When Ti$_{7}$V$_{2}$Os$_{8}$Si$_{2}$ (space group I4/mmm) is calculated with r2SCAN, the volumetric mass density is 12.44 g/cm3, the energy above the convex hull of competing phases is 81 meV/atom, the E$_{coh}$ is 6.81 eV atom⁻¹ and the total DOS at the Fermi energy is 0.23 per eV per atom.